DFT results

GGA-PBE run on GaAl4As4Sb(11-20) surface (R3m), 6.1 Å slab finished: electron affinity (EA) = 4.88 eV
WC run on chalcopyrite MgSiAs2 (I-42d), (110) surface, 12.6 Å film finished: electron affinity (EA) = 4.20 eV
PET-OMat-S (machine-learned potential) run on B2 LiMg (Pm-3m) finished: atomic volume = 20.1 A^3/atom
r²SCAN run on BaSrCa8 (P4/m), H_{i}^{0} defect, supercell size: 30 atoms finished: density of states within about 0.4 eV of the Fermi energy = 1.094 states/eV per atom
GGA-PBEsol run on Co2NiSi6(100) surface (Immm), 7.5 Å slab finished: E_surf = 1.87 J/m^2
GGA-PBEsol run on WAl12 (Im-3), H_{i}^{0} defect, supercell size: 26 atoms finished: largest displacement of a host atom = 0.023 angstrom
vdW-DF-cx run on GeSb2Se4, Bi substituting for Sb (site 2 of 2) in a sheet, 1 in 8 (remark: doubtful) finished: electron affinity (EA) = 5.71 eV
GGA-PBE run on TiSiC2 (P3m1), (11-20) surface, 8.0 Å film finished: mean nearest-neighbour (NN) spacing = 1.904 angstrom, slab thickness between the outermost nuclei = 6.706 angstrom, minimum nearest-neighbour distance = 1.788 angstrom
LDA (VWN) run on MoWFe2Ga4Ge4 (I-42m) finished: calculated E_gap = 0.00 eV
WC run on Tl3Br2I(11-20) surface (P-6m2), 9.1 Å slab finished: calculated E_gap = 2.29 eV
r²SCAN run on pyrite-type PdSe2(010) surface, 12.5 Å slab (remark: doubtful: it includes the strain energy of another functional's geometry) finished: E_surf = 0.30 J/m^2
GGA-PBE run on GaAl2(001) surface (C2/m), 4.7 Å slab finished: mean nearest-neighbour (NN) spacing = 2.867 angstrom, slab thickness between the outermost nuclei = 2.680 angstrom, minimum nearest-neighbour distance = 2.836 angstrom
MACE-MPA-0 (machine-learned potential) run on TaNb3O8(100) surface (Cmmm), 6.9 Å slab finished: E_surf = 0.86 J/m^2
GGA-PBE run on NbTi3C4 (R-3m), Cl substituting for C (next to 6 Ti), 1 in 16 finished: unit-cell parameter a = 3.128 angstrom, unit-cell edge length c = 30.51 angstrom, ⟨d_NN⟩ (dopant site, 6-fold coordination) = 2.387 angstrom, per-atom volume change ΔV/V_0 = 3.015 %
HSE06@PBE run on antifluorite Li2S finished: calculated lowest direct band-gap energy E_dir = 5.296 eV
CHGNet 0.3.0 (machine-learned potential) run on K2TlIn(110) surface (F-43m), 11.6 Å slab finished: E_surf = -0.12 J/m^2
RPBE run on Mn3Co2IrGe6 (Cmmm) (remark: doubtful: it includes the strain energy of another functional's geometry) finished: enthalpy of mixing ΔH_mix from the P6/mmm end members MnCoGe2 and MnIrGe2 = -19.64 meV/atom
GGA-PBE run on Li2Y (Fd-3m) (remark: doubtful: the average over energy may be far from the value at the Fermi level itself, and can even change the other way) finished: density of states within about 0.4 eV of the Fermi energy = 0.949 states/eV per atom
r2SCAN+rVV10 run on VSn2SSe5 (Cm), free-standing 2D crystal, 2-layer finished: density of states within about 0.2 eV of the Fermi energy = 0.276 states/eV per atom
GGA-PBEsol run on In2Ga2PAs3 (R3m), neutral As-on-In antisite (next to 4 As), 32-atom cell, from the pure elements finished: ΔE_f = 1.45 eV
r²SCAN run on InF3 (R-3c) finished: calculated largest energy gap near the Fermi level = 5.067 eV, calculated occupied-unoccupied gap = 5.067 eV [lab value: band gap = 8.2 eV]
r²SCAN run on Mo2S3Te, free-standing 2D crystal finished: electron effective mass = 0.48 m_0
LDA run on C49 TiSi2(001) surface, 3.6 Å slab (remark: doubtful: it includes the strain energy of another functional's geometry) finished: E_surf = 2.04 J/m^2
PBE+D3 run on GeSiO4(110) surface (C2221), 10.1 Å slab finished: ionisation energy = 8.28 eV
PET-OMat-S (machine-learned potential) run on Y2Sc2Si3 (P-6m2) finished: E_f = -0.39 eV/atom
r²SCAN run on Hf8C5 (R-3m), Zr_{Hf} defect (3-fold site), 1/16 substitution finished: unit-cell parameter a = 6.561 angstrom, unit-cell edge length c = 15.99 angstrom, ⟨d_NN⟩ (dopant site, 3-fold coordination) = 2.293 angstrom, per-atom volume change ΔV/V_0 = 0.321 %
vdW-DF2 run on In4AlSb5 (R3m) finished: calculated E_gap = 0.00 eV
GGA-PBE run on ScInN2(110) surface (P4/mmm), 6.8 Å slab (remark: doubtful: it includes the strain energy of another functional's geometry) finished: E_surf = 0.83 J/m^2
rev-vdW-DF2 run on WMoS2Te2 (P-6m2), neutral H interstitial, 24-atom cell finished: largest displacement of a host atom = 0.044 angstrom
GGA-PBEsol run on HfZrN2 (Pmmn), (100) surface, 6.3 Å film finished: E_surf = 2.78 J/m^2
GGA-PBEsol run on ZrNb2CN2 (C2/m) finished: atomic volume = 11.1 A^3/atom
SevenNet-0 (machine-learned potential) run on MgCdSn2O6 (R3) finished: bulk modulus B_0 = 138 GPa